Computed values

[r2SCAN meta-GGA] Y2Pt3PdGa2 [P3m1]: incompressibility = 134 GPa
[PET-OMat-S (machine-learned potential)] Fe2CoPd [Cmmm]: incompressibility = 170 GPa
[r2SCAN meta-GGA] BaPtZn3 [Pm-3m]: incompressibility = 71 GPa
[MACE-MPA-0 (machine-learned potential)] orthorhombic Lu3Si7 [Cmmm]: incompressibility = 113 GPa